Simulation summary

Crystal, Space group, Functional, Result
Hf2Nb2TiC5, "I4mm, tetragonal", PET-OMat-S (machine-learned potential), arithmetic mean of the Voigt and Reuss shear moduli 177.8 GPa; VRH-averaged elastic modulus E 432.2 GPa; stiffness matrix element C11 486.8 GPa; stiffness matrix element C12 162.7 GPa; stiffness matrix element C13 110.7 GPa; stiffness matrix element C33 534.9 GPa
ScCu2InO4, "P2/m, monoclinic", SevenNet-0 (machine-learned potential), arithmetic mean of the Voigt and Reuss shear moduli 31.94 GPa; VRH-averaged elastic modulus E 88.56 GPa; polycrystalline Poisson's ratio ν (Hill average) 0.386; vL (polycrystal) 5.691 km/s; vt (polycrystal) 2.450 km/s; Debye temperature ΘD from the average sound velocity 344.5 K
Fe3Ir3AsP2, Pm, MACE-MPA-0 (machine-learned potential), arithmetic mean of the Voigt and Reuss shear moduli 57.82 GPa; VRH-averaged elastic modulus E 158.5 GPa
Ta2MoC3, "C2/m, monoclinic", PET-OMat-S (machine-learned potential), arithmetic mean of the Voigt and Reuss shear moduli 181.7 GPa; VRH-averaged elastic modulus E 457.3 GPa; polycrystalline Poisson's ratio ν (Hill average) 0.259; vL (polycrystal) 6.687 km/s; vt (polycrystal) 3.817 km/s; Debye temperature ΘD from the average sound velocity 568.5 K